formula, functional, remark, solute segregation energy from the preferred site in bulk molybdenum (negative for binding) [eV]
O diffusion along the Σ13 (431)[-111] symmetric tilt grain boundary in bcc Mo, GGA-PBEsol, the same calculation in r2SCAN missed its lab check, -2.28